Crystal; Case; Functional; Result
sapphire (alumina); phosphorus at an interstitial site, charge +3; HSE06 hybrid DFT; "on-site force constant of P along the softest direction 47.7 eV/Å²; on-site IFC of P (intermediate axis) 49.3 eV/Å²; on-site IFC of P (stiffest axis) 49.3 eV/Å²"
α-gallium oxide; phosphorus incorporated on the gallium sublattice, neutral; r2SCAN meta-GGA; "on-site force constant of P along the softest direction 24.2 eV/Å²; on-site IFC of P (intermediate axis) 24.3 eV/Å²; on-site IFC of P (stiffest axis) 24.3 eV/Å²"
AlN (aluminum nitride); phosphorus incorporated on the nitrogen sublattice, charge +1, 1 unpaired electron; r2SCAN meta-GGA; "on-site force constant of P along the softest direction 13.2 eV/Å²; on-site IFC of P (intermediate axis) 19.9 eV/Å²; on-site IFC of P (stiffest axis) 19.9 eV/Å²"
AlAs (aluminum arsenide); phosphorus incorporated on the arsenic sublattice, neutral; DFT (PBEsol); isotropic on-site force constant of P 10.8 eV/Å²